First-principles data

amorphous CaMgSi2O6, reaction Ca-O + NH3 → Ca-NH2 + H-O of one molecule with one Ca-O bond, at one 2.36 Å bond picked as typical, with the attacked Ca bonded to 6 O, and the leaving O to 1 Si, 1 Mg and 1 Ca at angles of 104° and 129° to the bond by r2SCAN+rVV10 (remark: barely checked against measurements; a learned potential made the glass; other bonds change too; probably about 0.2 eV too low, to judge by coupled cluster on molecules; the search is unsure in glasses with a metal; the attacked bond doesn't fully break) => saddle-point energy (isolated molecule + pristine glass taken as zero) 1.92 eV
amorphous-phase GeS2, reaction S-S + HBr → S-Br + H-S of one molecule with one S-S bond, bond length 2.06 Å at one typical site, S under attack bonded to 1 S and 1 Ge, leaving S to 1 S and 1 Ge, inclined 102° to the bond by r2SCAN on r2SCAN+rVV10 geometries (remark: barely checked against measurements; a learned potential made the glass; probably about 0.2 eV too low, to judge by coupled cluster on molecules; the highest of 2 saddles; a higher saddle may lie on the way) => saddle-point energy (isolated molecule + pristine glass taken as zero) 1.41 eV, energy barrier relative to the most stable pre-reaction complex at the bond 1.65 eV